DFT results

La2PtTe [R-3m, No. 166] by DFT (PBEsol) => bulk modulus 65 GPa
Mg3PdAl3Ge2 [P-62m, No. 189] by DFT (PBEsol) => bulk modulus 81 GPa